{"formula": "PdPt6Cu", "sg": "P4/mmm", "xc": "r2SCAN", "CIE 1976 lightness": 89, "a*": 0.00, "colour coordinate b*": 4, "C* (CIELAB color)": 4}
{"formula": "HfNb3", "sg": "Immm", "xc": "r2SCAN", "mean atomic volume [Å³ per atom]": 19.0}